| Crystal | Symmetry | Functional | Result |
|---|---|---|---|
| monoclinic aminophenazone (C13H17N3O) | Cc | r2SCAN+rVV10 | stiffness matrix element C44 8.9 GPa; stiffness matrix element C55 5.3 GPa; stiffness matrix element C66 5.5 GPa; stiffness matrix element C15 -0.4 GPa; stiffness matrix element C25 -1.5 GPa; stiffness matrix element C35 0.5 GPa |
| α-neodymium(III) sulfide | - | DFT (r2SCAN) | stiffness matrix element C44 38.6 GPa; stiffness matrix element C55 41.2 GPa; stiffness matrix element C66 44.7 GPa |
| Cu10ZnFe4Sn5S20 | I-42m | DFT (r2SCAN) | stiffness matrix element C11 101 GPa; stiffness matrix element C12 68.9 GPa; stiffness matrix element C13 62.7 GPa; stiffness matrix element C33 98.8 GPa; stiffness matrix element C44 40.6 GPa; stiffness matrix element C66 46.6 GPa |
| tetragonal Mg-Bi compound Mg4Bi | I4/m | DFT (r2SCAN) | stiffness matrix element C11 66.9 GPa; stiffness matrix element C12 32.6 GPa; stiffness matrix element C13 29.5 GPa; stiffness matrix element C33 60.5 GPa; stiffness matrix element C44 24.3 GPa; stiffness matrix element C66 14.4 GPa |